DFT results

Task: estimate the r2SCAN on r2SCAN+rVV10 geometries result for a surface Hf atom (bonded to 6 O, and to As of the adsorbate; 1.1 Å below the adsorbate-free surface's top heavy atom) beside intact adsorbed AsH3 on hydroxyl-covered monoclinic HfO2(001) with a bridging OH density of 7.6 × 10¹⁴ cm⁻² (areal coverage of 0.95 per square nanometer).
Answer: Bader charge of Hf (ground state) 2.60 e and Bader charge of Hf (with the core hole, counting its charge) 2.72 e